Computed values

Within r²SCAN, ZrCu3Se4 (P-43m) is found to have a L* (CIELAB colour) of 50, a CIELAB a* of 0.00, a CIE 1976 b* coordinate of -14 and a C* of 14. Within r²SCAN, ordered CaRhAs0.5P0.5 (Pmc21) is found to have a L* (CIELAB colour) of 75, a CIELAB a* of -3, a CIE 1976 b* coordinate of -1 and a C* of 3.